DFT results

At the DFT-r2SCAN level, NaSrYWO<sub>6</sub> (P2<sub>1</sub>) shows an energy of formation of -2.96 eV/atom.